Simulation summary

According to r2SCAN with semicore states, an O atom (bonded to 2 In and 1 Zn at 1.87 to 2.13 Å) in InGaZnO₄ in a low-density amorphous state at 5.53 g/cm³ (sample 2, generated by quenching, no defect introduced) (remark: such values missed their lab check; a learned potential made the glass) has a ¹⁷O C_Q of 5.44 MHz.